Computed values

| Compound | Symmetry | System | Functional | Result |
|---|---|---|---|---|
| intermetallic VRuPd2 | P4/mmm | - | TM | near-Fermi-level density of states (DOS, window half-width ≈ 0.2 eV) 0.869 states/eV per atom; mean Fermi speed 2.989 10⁵ m/s |
| BaZnCd6 | P4/mmm | +2% biaxial strain in the (110) plane | r2SCAN | near-Fermi-level density of states (DOS, window half-width ≈ 0.2 eV) 0.456 states/eV per atom; strain energy Es 3.538 meV atom⁻¹; mean in-plane normal stress in the tension-positive convention 1.129 GPa |
| intermetallic Ni2AgSn | Amm2 | - | SOGGA | near-Fermi-level density of states (DOS, window half-width ≈ 0.2 eV) 0.672 states/eV per atom |
| MoInOF2 | P4/mmm | - | LDA | near-Fermi-level density of states (DOS, window half-width ≈ 0.2 eV) 0.604 states/eV per atom |
| AlB2-type MoB2 | - | under uniaxial strain of -0.5% in the [1-100] direction | HSE06 | near-Fermi-level density of states (DOS, window half-width ≈ 0.2 eV) 0.395 states/eV per atom; mean Fermi speed 7.852 10⁵ m/s; strain energy Es 0.360 meV atom⁻¹; tension-positive uniaxial stress -2.699 GPa |
| intermetallic IrPd2 | I4/mmm | - | r2SCAN | near-Fermi-level density of states (DOS, window half-width ≈ 0.2 eV) 1.724 states/eV per atom; mean Fermi speed 3.273 10⁵ m/s |
| intermetallic TaNi6Ga | P4/mmm | - | PBEsol | near-Fermi-level density of states (DOS, window half-width ≈ 0.2 eV) 0.215 states/eV per atom |
| WC-type WN | - | under uniaxial strain of +4.5% in the [0001] direction | LDA | near-Fermi-level density of states (DOS, window half-width ≈ 0.2 eV) 0.521 states/eV per atom; mean Fermi speed 7.201 10⁵ m/s; strain energy Es 32.73 meV atom⁻¹; tension-positive uniaxial stress 24.69 GPa |
| intermetallic Ta3Ga4 | Immm | - | PBEsol | near-Fermi-level density of states (DOS, window half-width ≈ 0.2 eV) 0.494 states/eV per atom |
| Nb5Ru | P4/mmm | -2% biaxial strain in the (001) plane | r2SCAN | near-Fermi-level density of states (DOS, window half-width ≈ 0.2 eV) 0.704 states/eV per atom; strain energy Es 16.23 meV atom⁻¹; mean in-plane normal stress in the tension-positive convention -7.294 GPa |
| NiPd2CuSn4 | C2/m | - | SG4 | near-Fermi-level density of states (DOS, window half-width ≈ 0.2 eV) 0.468 states/eV per atom |
| ZrTaSe2Te2 | P-3m1 | pressure: 2 GPa | OFR2 | near-Fermi-level density of states (DOS, window half-width ≈ 0.2 eV) 0.476 states/eV per atom |
| intermetallic MgZn2 | C2/c | (001) in-plane biaxial strain of +1% | r2SCAN | near-Fermi-level density of states (DOS, window half-width ≈ 0.2 eV) 0.248 states/eV per atom |
| Ir3Se2Te4 | C2/m | under uniaxial strain of -1.5% in the [100] direction | PBEsol | near-Fermi-level density of states (DOS, window half-width ≈ 0.2 eV) 0.176 states/eV per atom; strain energy Es 2.690 meV atom⁻¹; tension-positive uniaxial stress -2.567 GPa |
| intermetallic Ti5In4Ga | P4/mmm | under uniaxial strain of +3% in the [110] direction | PBEsol | near-Fermi-level density of states (DOS, window half-width ≈ 0.2 eV) 0.832 states/eV per atom; strain energy Es 5.578 meV atom⁻¹; tension-positive uniaxial stress 3.495 GPa |
| Ca2PdAu3In2 | P3m1 | +2% biaxial strain in the (0001) plane | PBEsol | near-Fermi-level density of states (DOS, window half-width ≈ 0.2 eV) 0.472 states/eV per atom; strain energy Es 8.221 meV atom⁻¹; mean in-plane normal stress in the tension-positive convention 3.029 GPa |